Computed values

LAK run on rhombohedral Ga₂B₂P₃Sb (#160), under biaxial strain of +4.5% in the (0001) plane finished: calculated electronic band gap = 0.57 eV
HSE06 hybrid DFT run on rhombohedral Mg₇S₅SeTe (#160) finished: calculated electronic band gap = 2.22 eV